DFT results

* W3Ni2 in C2/m: rev-vdW-DF2 density of states within about 0.2 eV of the Fermi energy 0.509 states/eV per atom
* AlFeO3 in Amm2, no. 38: HSE06 (remark: not the ground state) magnetic moment 1.00 Bohr magnetons per atom; vs expt.: AlFeO3 (orthorhombic, Pna21): saturation moment per atom = 0.08 μB (powder, approximate, spontaneous magnetization per Fe)
* chalcopyrite ZnSiAs2: r²SCAN E_f -0.28 eV atom⁻¹; vs expt.: formation enthalpy = -92.9 kJ/mol
* B2NP in Pmn21, no. 31, under an applied pressure of 3 GPa: r²SCAN cell volume per atom 8.5 Å³ per atom